Computed values

| compound | space group | case | method | remark | result |
|---|---|---|---|---|---|
| MgSc5Zn4 | P4/mmm | (101) face, 9.7 Å film | hybrid DFT (HSE06) | - | calculated band gap 0.00 eV |
| GeGa2O4 | Ama2 | Sn dopant on a Ga site, 1 in 12 | SOGGA | doubtful: it includes the strain energy of another functional's geometry | ΔE_sub 2.24 eV |
| pilsenite (Bi4Te3) | R-3m | Ti substituting for Bi (3-fold site), 1 in 16 | r2SCAN+D3(BJ) | doubtful | ΔE_sub 1.29 eV |
| RbLaMo2O8 | P4/nnc | neutral O vacancy, 24-atom cell, from the pure elements | DFT (r2SCAN) | - | formation enthalpy 5.22 eV |
| GeSb3Se6 | P1 | Cl substituting for Se (next to 1 Ge and 1 Sb), 1 in 18 | rVV10 | doubtful: the cells may differ in a second way, such as a distortion that only some of them made, so their differences needn't come from the stated change | average distance from the impurity site to the 2 nearest atoms 2.869 Å; volume change per atom -2.946 % |
| Mg14CrGa | P-6m2 | neutral Cr-on-Mg antisite (next to 1 Cr, 1 Ga and 10 Mg), 32-atom cell | PBEsol+DMFT | - | maximum long-time d-shell magnetic moment in the paramagnetic phase 4.276 μB; max. d-shell μ_inst 4.355 μB |
| Hf2Te3Se5 | Pm | - | optB88-vdW | - | formation energy per atom -0.67 eV/atom |
| Rh5Ge3 | Pbam | - | DFT-PBEsol | - | electronic density of states near the Fermi level (within about 0.4 eV) 0.536 states/eV per atom |
| Co5Ni | P-62m | (10-10) face, 3.7 Å film | BEEF-vdW | doubtful: it includes the strain energy of another functional's geometry | surface formation energy 2.57 J m-2 |
| InAlBi2 | I-42d | Ge dopant on an In site, 1 in 8 | DFT-PBEsol | - | ΔE_sub 0.67 eV |
| In3BN4 | P-43m | - | DFT (LDA) | - | calculated E_gap (HOMO-LUMO) 0.000 eV |
| YGe3 | Cmcm | (110) face, 11.8 Å film | DFT (r2SCAN) | - | surface formation energy 1.14 J m-2 |